Simulation summary

| Crystal | Symmetry | Case | Theory | Remark | Result |
|---|---|---|---|---|---|
| cubic perovskite KMnF3 | Pm-3m | Cu substituting for Mn, 25% Cu | PBE+U | not the ground state | net spin moment of the cell 14 μB; largest spin moment on one atom 4.390 μB |
| As2ScY(110) slab | P4/mmm, tetragonal | slab thickness = 11.2 Å | PBE | - | calculated band gap 0.00 eV |